First-principles data

Formula; Case; Functional; Cu-F distance at the transition state (a bond that the reaction forms) [Å]; Cu-F distance at the transition state (a bond that the reaction breaks, shortest of 3) [Å]; Cu-F distance at the transition state (a bond that the reaction breaks, longest of 3) [Å]; Lower bound on the transition state's imaginary frequency [cm-1]
F-covered Cu(111) (1.1 F atoms per nm² on the terrace); etch step *Cu + *F → CuF(g) (the Cu is an adatom, and takes F from the terrace), lateral cell area of 0.88 nm²; r2SCAN+rVV10; 2.38; 2.07; 2.34; 66